First-principles data

| Formula | System | Method | Remark | Result |
|---|---|---|---|---|
| the reaction Mo((CH3)3CN)2(N(CH3)2)2* → Mo((CH3)3CN)2(CH3NCH2)(N(CH3)2)* + H* on Mo(110) precovered with 2.3 (CH3)3CN per nm² | 1.75 nm² cell | harmonic transition-state theory on r²SCAN+rVV10//rev-vdW-DF2 | the same calculation in rev-vdW-DF2 missed its lab check on clean surfaces' barriers; may be too fast, as any rise to the separated fragments isn't counted | log10(kf/s⁻¹) at 200 °C 9.2; log10(kf/s⁻¹) at 300 °C 9.7; log10(kf/s⁻¹) at 400 °C 10.1; common logarithm of the reaction probability per surface collision from the gas phase at 300 °C, layer blocking not included 0.0 |
| conversion of surface-bound cyclo[CCHCHCHCHCH] to cyclo[CCCHCHCHCH] by O adatoms, with OH* as co-product, on Rh(211) | - | harmonic transition-state theory on RPBE//rev-vdW-DF2 | - | lg(kf/s⁻¹) at 200 °C, site-normalised, unit coverages 0.9; lg(kf/s⁻¹) at 300 °C, site-normalised, unit coverages 3.0; lg(kf/s⁻¹) at 400 °C, site-normalised, unit coverages 4.5; log10(k_rev/s⁻¹) at 300 °C, per site at unit coverages 1.9 |
| dissociation of adsorbed CH3NHC into adsorbed CH2NHC and H on Ir(111) | - | harmonic transition-state theory on r²SCAN+rVV10//rev-vdW-DF2 | the same calculation in rev-vdW-DF2 missed its lab check on barriers | log10(kf/s⁻¹) at 200 °C 2.2; log10(kf/s⁻¹) at 300 °C 3.8; log10(kf/s⁻¹) at 400 °C 4.9; log10(k_rev/s⁻¹) at 300 °C, per site at unit coverages 6.6 |
| reaction step c-C5H5* → CHCHCHCHCH* over Ru(10-11) | - | harmonic transition-state theory on rev-vdW-DF2 | this method missed its lab check on barriers | log10(kf/s⁻¹) at 200 °C 7.4; log10(kf/s⁻¹) at 300 °C 8.4; log10(kf/s⁻¹) at 400 °C 9.1; lg(k_rev/s⁻¹) at 300 °C 7.0 |